{"compound": "Al₂SnTe", "space_group": "I-42d, tetragonal", "system": "lattice fixed to that of Al₂SnSe", "method": "TM", "harmonic average of the effective mass of holes over crystal directions [m₀]": 0.328}
{"compound": "MgLa₂PbO₆", "space_group": "R-3, rhombohedral", "method": "MACE-MPA-0 (machine-learned potential)", "heat of formation [eV atom⁻¹]": -2.7}
{"compound": "CoPd₂Zn", "space_group": "P4mm, tetragonal", "method": "DFT (LDA)", "density of states within about 0.2 eV of the Fermi energy [states/eV per atom]": 0.853, "average Fermi velocity [10⁵ m/s]": 3.006, "spin polarization near EF [%]": -57.34, "maximum spin magnetic moment on a single atom [Bohr magnetons]": 1.497, "MAE per atom (> 0 for easy axis) [meV atom⁻¹]": 0.093, "MAE per unit volume (positive for easy-axis anisotropy) [MJ/m³]": 1.174}
{"compound": "Ti₈MoWRh₆", "space_group": "I4/mmm, tetragonal", "method": "MACE-MPA-0 (machine-learned potential)", "heat of formation [eV atom⁻¹]": -0.6}